Compound; Symmetry; System; Functional; Remark; Highest phonon wavenumber at q = 0 (without LO–TO splitting) [cm⁻¹]
NiPtPd8Bi2; C2/m; at 3 GPa; r²SCAN; without LO-TO splitting; 203